DFT results

aqueous [AsO(C6H4O2)(OH)]²⁻, trigonal pyramidal, singlet, ligand bound by 1 phenolic O; ligand, in any protonation state: catecholate
functional: ωB97M-V/SMD//B3LYP-D4 with no outer waters
Wiberg bond order from As to the ligand's phenolic O: 0.59
Wiberg bond order from As to oxo: 1.14
Wiberg bond order from As to hydroxide: 0.74